WO₂ (tungsten dioxide) (P2₁/c) by DFT (PBE) -> average distance between W and its 7 nearest neighbours 2.086 Å